crystal & symmetry & case & theory & remark & result \\
\hline
TaCl$_5$ adsorbed on the clean, buckled-dimer Si(100)-p(2×2) surface & - & coverage 0.85 × 10¹⁴ cm⁻², molecular state & RPBE-D3//r2SCAN+rVV10 & the same calculation in r2SCAN+rVV10 missed its lab check; partly dissociated, with a bond stretched by over 18%; at best metastable, as a reacted form is lower in r2SCAN+rVV10 & E$_{slab}$+ads − E$_{slab}$ − E$_{ads}$,free -1.85 eV \\
reaction SiCl$_3$I(a) → SiCl$_2$I(a) + Cl(a) on δ-Ni$_2$Si(100), Ni termination, b < a < c axis convention & - & - & rev-vdW-DF2 & the saddle is mainly another motion than the bond's breaking & d$_{TS}$(Si-Cl), breaking bond 2.09 angstrom; modulus of the imaginary harmonic frequency of the transition structure on a rigid slab 80 cm-1; Bader charge on the adsorbate in the transition state (net) -0.06 e; ZPE(TS) − ZPE(reactant state) -0.02 eV \\
decomposition of adsorbed Ta(NH$_3$)Br$_2$ to adsorbed Ta(NH$_2$)Br$_2$ and adsorbed H on the nitrogen-terminated (10$\bar{1}$1) face of ε-TaN & - & - & r2SCAN+rVV10//rev-vdW-DF2 & the same calculation in rev-vdW-DF2 missed its lab check & E$_{TS}$ − E$_{IS}$, with the adsorbed reactant as initial state 0.95 eV \\
fcc Cu(111) / 7 atomic planes of Ta-terminated rock-salt TaN(111) / 4 atomic planes of hcp Ru(0001) / fcc Cu(111) junction & - & listed from the bottom up, matched at 13:9:12:13 surface cells, strained by up to 1.6%, each crystal's close-packed rows turned from the last one's by 14° then 30° then 16°, the two leads aligned & r2SCAN meta-GGA & an idealized interface; a lower structure may exist & interlayer distance between Ru and the upper Cu 2.28 angstrom; shortest Ru–Cu bond length at the upper Ru/Cu interface 2.46 angstrom \\
Ta & Im-3m & H migration by the interstitial mechanism, at the highest saddle for diffusion in three dimensions, H next to 5 Ta & r2SCAN meta-GGA & rough, from a coarse k-mesh & relaxation volume ΔV$_{rel}$ 2.7 Å³ \\
reaction CH$_3$C(N)CH$_2$O* + O* → CH$_3$C(N)CHO* + OH* on the Cu(111) surface & - & - & optB88-vdW//rev-vdW-DF2 & the same calculation in rev-vdW-DF2 missed its lab check & activation barrier with respect to the separately adsorbed reactants 0.75 eV \\
bare W(110) & - & reacted AlCl3 (split into AlCl (on W) and 2 × Cl (on W)), coverage 0.88 per nm² & r2SCAN on r2SCAN+rVV10 geometries & other products may be lower & electron work function (EWF) with adsorbate 5.11 eV \\
amorphous Ga$_2$O$_3$ (a-Ga$_2$O$_3$) & - & Ga atom (bonded to 4 O at 1.80 to 1.89 Å), defect-free quenched configuration #4 & HSE06 on r2SCAN geometries & such values missed their lab check; a learned potential made the glass & nuclear quadrupole coupling constant C_Q of ⁷¹Ga -11.8 MHz \\
bare Mo(110) substrate & - & ordered monolayer of the phosphonic acid C2H7O3P (R-PO(OH)2 → RPO3H* + ½ H2, R = ethyl), grafting density 4.77 molecules/nm², 1 per simulation cell & rev-vdW-DF2 & this kind of calculation missed its lab check & monolayer thickness (top atom of the uncoated surface to top atom of the molecules, excluding H) 5.1 angstrom \\
gaseous ZnHMe & - & name: hydrido(methyl)zinc & ωB97M-V without VV10//ωB97X-D3(BJ) & - & μ$_{tot}$ 0.46 D \\
pristine TiN(100) & - & MoCl5 adsorbed on a full inhibitor layer of bis(dimethylamino)dimethylsilane (bound by SiMe2(NMe2)2 → SiC4H12N* + C2H6N*; 1.1 per nm²), 1.78 nm² supercell & transition-state theory on optB88-vdW//r2SCAN+rVV10 & not checked against measurements; with estimated vibrations & Arrhenius activation energy of molecular desorption at 400 °C 3.81 eV; lg(k$_{des}$/s⁻¹), molecular desorption, T = 250 °C -17.4; lg(k$_{des}$/s⁻¹), molecular desorption, T = 400 °C -9.2; lg(k$_{des}$/s⁻¹), molecular desorption, T = 550 °C -4.1 \\
gaseous GePhCl3⁺ & - & doublet, cation of: trichloro(phenyl)germane & ωB97X-D3(BJ) & - & E$_{ZPE}$ 2.545 eV \\